{"compound": "amorphous In-Zn oxide (In:Zn = 1:3)", "system": "9 O atoms (those within 4 Å of the defect) at an O vacancy (charge +2; the missing O was bonded to 2 In and 2 Zn; nearest metals Zn at 2.3 Å, Zn at 2.4 Å, In at 2.5 Å, In at 2.6 Å and Zn at 2.9 Å)", "method": "r2SCAN", "remark": "not checked against measurements; a learned potential made the glass; without the cell's charged background, about 0.2 eV higher per unit of positive charge", "average initial-state O 1s BE shift vs. the same atoms in the defect-free cell [eV]": 0.32}
{"compound": "amorphous In-Zn mixed oxide with a molar In-to-Zn ratio of 1:5", "system": "12 non-hydroxyl O atoms (those within 4 Å of the defect) at interstitial H (charge +1; as a hydroxyl; nearest metals Zn at 2.3 Å, Zn at 2.3 Å, Zn at 2.6 Å, Zn at 2.6 Å and Zn at 2.7 Å)", "method": "r2SCAN", "remark": "not checked against measurements; a learned potential made the glass; without the cell's charged background, about 0.2 eV higher per unit of positive charge", "average initial-state O 1s BE shift vs. the same atoms in the defect-free cell [eV]": -0.05}
{"compound": "amorphous In-Ga mixed oxide with a molar In-to-Ga ratio of 1:5", "system": "12 O atoms (those within 4 Å of the defect) at interstitial H (charge -1; as H on metal; nearest metals Ga at 1.6 Å, Ga at 2.9 Å, In at 3.4 Å, In at 3.4 Å and Ga at 3.5 Å)", "method": "r2SCAN", "remark": "not checked against measurements; a learned potential made the glass; usually not the lowest form at this charge; without the cell's charged background, about 0.2 eV higher per unit of positive charge", "average initial-state O 1s BE shift vs. the same atoms in the defect-free cell [eV]": -0.03}
{"compound": "amorphous In-Ga-Zn-O (In:Ga:Zn = 1:1:2)", "system": "13 O atoms (those within 4 Å of the defect) at an O vacancy (charge 0; the missing O was bonded to 1 Ga and 2 Zn; nearest metals Zn at 1.6 Å, Ga at 1.6 Å, Zn at 2.1 Å, Zn at 3.3 Å and Ga at 3.3 Å)", "method": "r2SCAN", "remark": "not checked against measurements; a learned potential made the glass; includes a lasting rearrangement of the glass", "average initial-state O 1s BE shift vs. the same atoms in the defect-free cell [eV]": -0.04}
{"compound": "amorphous Ga-Zn mixed oxide with a molar Ga-to-Zn ratio of 1:1", "system": "10 O atoms (those within 4 Å of the defect) at an O vacancy holding one H (charge +1; as H on metal; the missing O was bonded to 1 Ga and 2 Zn; nearest metals Ga at 1.7 Å, Zn at 2.0 Å, Zn at 2.2 Å, Zn at 2.9 Å and Zn at 3.8 Å)", "method": "r2SCAN", "remark": "not checked against measurements; a learned potential made the glass; without the cell's charged background, about 0.2 eV higher per unit of positive charge", "average initial-state O 1s BE shift vs. the same atoms in the defect-free cell [eV]": 0.29}
{"compound": "amorphous In-Ga mixed oxide with a molar In-to-Ga ratio of 2:1", "system": "11 O atoms (those within 4 Å of the defect) at an O vacancy (charge +2; the missing O was bonded to 3 In and 1 Ga; nearest metals In at 2.3 Å, Ga at 2.4 Å, In at 2.5 Å, In at 3.2 Å and Ga at 3.5 Å)", "method": "r2SCAN", "remark": "not checked against measurements; a learned potential made the glass; without the cell's charged background, about 0.2 eV higher per unit of positive charge", "average initial-state O 1s BE shift vs. the same atoms in the defect-free cell [eV]": 0.30}
{"compound": "amorphous In-Ga-Zn oxide (In:Ga:Zn = 3:1:2)", "system": "20 O atoms (those within 4 Å of the defect) at an O vacancy with one H 3.6 Å away (charge -1; as H on metal; the missing O was bonded to 3 In and 1 Ga; the metals nearest to the vacant site are Zn at 1.5 Å, Ga at 1.6 Å, In at 2.5 Å, Zn at 2.8 Å and Zn at 3.5 Å)", "method": "r2SCAN", "remark": "not checked against measurements; a learned potential made the glass; it may ionize in a larger cell; metals trap two of the electrons, and in HSE06 such forms are almost never as stable as charge +1; without the cell's charged background, about 0.2 eV higher per unit of positive charge", "average initial-state O 1s BE shift vs. the same atoms in the defect-free cell [eV]": -0.15}
{"compound": "a-In₂O₃", "system": "8 non-hydroxyl O atoms (those within 4 Å of the defect) at interstitial H (charge -1; as a hydroxyl; nearest metals In at 2.7 Å, In at 2.8 Å, In at 2.9 Å, In at 3.2 Å and In at 3.7 Å)", "method": "r2SCAN", "remark": "not checked against measurements; a learned potential made the glass; metals trap two of the electrons, and in HSE06 such forms are almost never as stable as charge +1; without the cell's charged background, about 0.2 eV higher per unit of positive charge", "average initial-state O 1s BE shift vs. the same atoms in the defect-free cell [eV]": 0.03}